Simulation summary

| formula | space group | case | method | remark | formation energy from the elements [eV atom⁻¹] |
|---|---|---|---|---|---|
| tetragonal ordered Ga0.2Al0.8P | I-4 | - | r²SCAN+D3(BJ) | doubtful: it includes the strain energy of another functional's geometry | -0.68 |
| MgNbC2 | P4/mmm | - | MACE-MPA-0 (machine-learned potential) | - | 0.11 |
| hexagonal TaZr2C3 | P-6m2 | - | DFT-r2SCAN | doubtful: it includes the strain energy of another functional's geometry | -0.74 |
| cubic Ga4PN3 | P-43m | - | AM05 | - | -0.38 |
| tetragonal ZnPb3 | I4/mmm | - | DFT-PBE | - | 0.12 |
| orthorhombic W3Ta3PtAg | Pmmm | - | PET-MAD-S 1.6 (machine-learned potential) | - | 0.05 |
| cubic ordered Sn0.5Si0.5O2 | F-43m | - | MACE-MPA-0+D3(BJ) (machine-learned potential) | - | -2.11 |
| Ca2In2O5 | Pmm2 | - | DFT-PBEsol | - | -2.12 |
| In2NbSbO8 | Cm | - | MACE-MPA-0 (machine-learned potential) | - | -1.94 |
| orthorhombic Cs2Se5 | P212121 | - | PET-OMat-S (machine-learned potential) | - | -0.63 |
| tetragonal LiSrN | P42/mmc | - | PET-MAD-S 1.6 (machine-learned potential) | - | -0.65 |
| SnAs2Se4 | - | 2D form | PET-OMat-S (machine-learned potential) | doubtful: it includes the strain energy of another functional's geometry | -0.17 |
| Zn2AsI | R3m | - | DFT (LDA) | - | -0.27 |
| monoclinic W3TiS4Te4 | Pm | - | PBE+D3(BJ) | - | -0.53 |
| Ge4S5Se3 | Pm | - | DFT-PBE | doubtful: it includes the strain energy of another functional's geometry | -0.15 |
| TaMoS2Te2 | P3m1 | - | PBE+D3(BJ) | - | -0.66 |